[HSE06+D3] trigonal ScSe3Si [No. 162]: B_0 = 24 GPa
[PET-MAD-S 1.6+D3(BJ) (machine-learned potential)] monoclinic C7Cl5N [No. 7]: B_0 = 9 GPa
[SevenNet-l3i5 (machine-learned potential)] tetragonal CuV5 [No. 123]: B_0 = 149 GPa
[rev-vdW-DF2] trigonal ordered Al0.5In0.5SiTe3 [No. 149]: B_0 = 28 GPa
[PET-OMat-S (machine-learned potential)] monoclinic Fe3Pd4 [No. 12]: B_0 = 143 GPa
[PET-OMat-S (machine-learned potential)] orthorhombic Al5Co6Ta [No. 65]: B_0 = 177 GPa
[PBEsol] tetragonal MnSe4SiTl2 [No. 121]: B_0 = 32 GPa
[PBEsol] tetragonal ordered W0.5Mo0.5O3 [No. 123]: B_0 = 236 GPa